Simulation summary

Formula  Case  Functional  Remark  q(E$_{F}$ = E$_{VBM}$), a-InGa$_{3}$Zn$_{2}$O$_{8}$ [e]  Stable defect charge for the Fermi level at the bottom of the conduction band of amorphous InGa$_{3}$Zn$_{2}$O$_{8}$ [e]
interstitial oxygen near the interface between amorphous Al$_{2}$O$_{3}$ and the underlying amorphous InGa$_{3}$Zn$_{2}$O$_{8}$  d = 0.2 Å from interface 1 into a-InGa$_{3}$Zn$_{2}$O$_{8}$, bonding: 1 O (q = +2), 2 Ga + 2 Zn (q = -2)  HISS  one site in one model; shallow levels aren't counted; includes a wider rearrangement of the stack; the defect moves or rebonds away from this site; its depth differs with its charge  2  -2
interstitial oxygen near the interface between amorphous HfO$_{2}$ and the underlying amorphous InGa$_{3}$Zn$_{2}$O$_{8}$  d = 3.1 Å from interface 1 into a-HfO$_{2}$, first shell: 1 Hf / 2 O (charge +2), 4 Hf (charge -2)  HSE06 hybrid DFT  one site in one model; shallow levels aren't counted; includes a wider rearrangement of the stack; the defect moves or rebonds away from this site; its depth differs with its charge  2  -2